Calculated properties

MnCoB2 [P21/m] / PBEsol / mean distance from the Mn site to its 7 nearest neighbours 2.136 Å
FeCoMn2B4 [Pm] / LDA / mean distance from the Mn site to its 7 nearest neighbours 2.126 Å